DFT results

| Formula | Space group | Method | Bulk modulus B0 [GPa] |
|---|---|---|---|
| YMn₄Al₈ | I4/mmm | r²SCAN | 96 |
| Pd₅Se₄ | P2₁/c | r²SCAN | 110 |
| Sc₃Co₂Ga₉ | Immm | r²SCAN | 105 |
| ScIrO4 | P2/c | r²SCAN | 194 |
| NbCo₂B₄ | Immm | r²SCAN | 304 |
| A15 Ti₃Hg | Pm-3n | r²SCAN | 122 |
| CsAl₃(Se₂O₅)₃(SeO₃)₂ | P-62c | r²SCAN+rVV10 | 44 |
| Tm₅Co₂Ag | I4/mcm | r²SCAN | 63 |